{"formula": "IrOsP₇Si", "sg": "P2₁", "case": "(010) surface", "xc": "DFT (r2SCAN)", "remark": "may be polar", "surface energy [J/m²]": 1.6}
{"formula": "CrCuO₄", "sg": "P1̄", "case": "(010) surface", "xc": "r²SCAN+U+rVV10", "surface energy [J/m²]": 0.3}
{"formula": "K₂MgO₄Si", "sg": "Pca2₁", "case": "(012) surface", "xc": "DFT (r2SCAN)", "surface energy [J/m²]": 0.8}
{"formula": "MoSSe", "sg": "P3m1", "case": "(011̄5) surface", "xc": "r²SCAN+rVV10", "remark": "may be polar", "surface energy [J/m²]": 1.1}
{"formula": "Al₃Mo₈N₁₆", "sg": "R3̄m", "case": "(101̄7) surface", "xc": "DFT (r2SCAN)", "surface energy [J/m²]": 2.3}
{"formula": "Cu₇O₁₂Sr", "sg": "Im3̄", "case": "(111) surface", "xc": "DFT (r2SCAN)", "surface energy [J/m²]": 1.2}
{"formula": "cubic CaO₆Ta₂", "case": "(201) surface", "xc": "DFT (r2SCAN)", "surface energy [J/m²]": 1.4}
{"formula": "H₆MgS₁₆Sc₈", "sg": "C2", "case": "(010) surface", "xc": "DFT (r2SCAN)", "surface energy [J/m²]": 0.5}
{"formula": "AuGeY", "sg": "P6₃mc", "case": "(101̄2) surface", "xc": "DFT (r2SCAN)", "surface energy [J/m²]": 1.1}
{"formula": "IrRhSb", "sg": "Pnma", "case": "(101) surface", "xc": "DFT (r2SCAN)", "surface energy [J/m²]": 1.2}
{"formula": "AgMg23Cd7GaO32", "sg": "Cm", "case": "(100) surface", "xc": "DFT (r2SCAN)", "remark": "may be polar", "surface energy [J/m²]": 1.2}
{"formula": "La2Ni2Se", "sg": "P63/mmc", "case": "(11-28) surface", "xc": "DFT (r2SCAN)", "surface energy [J/m²]": 1.0}
{"formula": "F₅K₂OSb", "sg": "C2/m", "case": "(110) surface", "xc": "r²SCAN+rVV10", "surface energy [J/m²]": 0.3}
{"formula": "Al₁₆Li₁₆S₂Se₃₇Zn₈", "sg": "P1", "case": "(100) surface", "xc": "DFT (r2SCAN)", "surface energy [J/m²]": 0.6}
{"formula": "AuPd₂Zr₆", "sg": "I4/mmm", "case": "(107) surface", "xc": "DFT (r2SCAN)", "surface energy [J/m²]": 1.7}
{"formula": "MoO₆W", "sg": "P2₁/c", "case": "(101̄) surface", "xc": "r²SCAN+U", "remark": "perhaps lowered by a distortion", "surface energy [J/m²]": 0.5}